Calculated properties

reaction Ru(EtCp)(dmpd)* → Ru(CH3C(CH)CHC(CH2)CH3)(EtCp)* + H* on Ru(0001) precovered with 7.5 O per nm², 1.59 nm² cell, dmpd: 2,4-dimethylpentadienyl / rev-vdW-DF2 (remark: this method missed its lab check on clean surfaces' barriers; any barrier to entering the layer is left out) / energy of the activated complex relative to the reactant in the gas phase: -0.83 eV
*MoOCl₄ → *MoOCl₃ + *Cl on Mo(110) predosed with chlorine to 5.3 atoms nm⁻², supercell area of 1.12 nm² / r²SCAN+rVV10//rev-vdW-DF2 (remark: the same calculation in rev-vdW-DF2 missed its lab check on clean surfaces' barriers; the layer rearranges into a higher form than its reference, and a lower one may exist) / energy of the activated complex relative to the reactant in the gas phase: -4.87 eV
reaction Rh(acac)(cod)* → Rh(CH3C(O)CHC(CH2)O)(cod)* + H* on Rh(111) precovered with 0.6 acac per nm², 1.57 nm² cell, acac: acetylacetonate, cod: 1,5-cyclooctadiene / optB88-vdW//rev-vdW-DF2 (remark: the same calculation in rev-vdW-DF2 missed its lab check on clean surfaces' barriers; any barrier to entering the layer is left out) / energy of the activated complex relative to the reactant in the gas phase: -2.21 eV
the reaction SiH2F2* → SiH2F* + F* on Ir(111) / RPBE//rev-vdW-DF2 (remark: it probably has a faster way to split; only an estimate, as no saddle converged; a reactant or product has no intact minimum) / energy of the activated complex relative to the reactant in the gas phase: 0.35 eV